Calculated properties

formula & system & theory & Si-O bond distance (bond to the leaving group) [Å] & magnitude of the imaginary wavenumber [cm^-1] \\
\hline
the fourth transition state in the aqueous cleavage of the Si-O bond of SiF3-OB(OH)2 (a cluster model of borosilicate glass) by acid hydrolysis with H3O⁺ & 3 further explicit waters, etchant at 1 mol/L, associative path; at this point: Si-O breaks & B3LYP-D4/C-PCM & 2.417 & 32 \\